Simulation summary

Crystal  Case  Functional  Remark  Isotropic part of the C-13 hyperfine tensor on the atom with the most spin, charge state +1 [MHz]
C on Si's site near the interface of nitrided SiO2 on the polar faces of 4H-SiC  5.8 Å into the 4H-SiC from interface 1, the Si face, (0001), of 4H-SiC against nitrided SiO2, at a site bonded to 4 C  DFT-HSE06  one site in one model; this method missed its lab check  83.4